First-principles data

| Formula | System | Functional | Remark | Average ΔE of reaction over the coverage range from zero to the present coverage [eV] |
|---|---|---|---|---|
| initially bare Cu(110), after adsorbing 2.8 F per nm² | reaction F(g) → F(surface), 0.72 nm² cell | rev-vdW-DF2//r2SCAN+rVV10 | r2SCAN+rVV10 missed its lab check | -4.31 |